r2SCAN gives a tin dopant on an indium site (Sn_In) (site 1 of 5) in triclinic In5AlP4Sb2 (space group P1) (1 out of 20) a calculated widest gap near the Fermi level of 0.276 eV and a calculated gap between filled and empty levels of 0.000 eV. HSE06 predicts that monoclinic Be2Si2NAs3 (space group C2) has a volume of 15 Å³/atom. r2SCAN gives tetragonal YCu4 (space group I4/mmm) a density of states within about 0.2 eV of the Fermi level of 0.405 states/eV per atom. r2SCAN predicts that hexagonal Au2ZnGa2 (space group P6_3/mmc) has a density of states within about 0.4 eV of the Fermi level of 0.344 states/eV per atom.